DFT results

gaseous V(O)H⁺, cation of: hydridooxovanadium / ωB97M-V//ωB97X-D3(BJ) / multiplicity of the most stable spin state: 2
gaseous TiEt⁻, anion of: ethyltitanium / ωB97M-V//ωB97X-D3(BJ) / multiplicity of the most stable spin state: 3
gaseous OsI2⁺, cation of: osmium diiodide / ωB97M-V//ωB97X-D3(BJ) / multiplicity of the most stable spin state: 6
gaseous Ni(NH2NH)Cp / ωB97M-V//ωB97X-D3(BJ) / lowest-energy spin multiplicity: 1
gaseous WMe3⁻, anion of: trimethyltungsten / ωB97M-V//ωB97X-D3(BJ) (remark: spin-contaminated) / multiplicity of the most stable spin state: 3
gaseous MoHF4 / ωB97M-V//PBE0-D3(BJ) / multiplicity (2S + 1) of the ground state: 2
gaseous SiCl2(OSiMe3)⁺, cation of: dichloro(trimethylsiloxo)silicon / ωB97M-V//ωB97X-D3(BJ) / multiplicity of the most stable spin state: 1
gaseous CoCp(N2), name: (cyclopentadienyl)(dinitrogen)cobalt / ωB97M-V//ωB97X-D3(BJ) / multiplicity of the most stable spin state: 3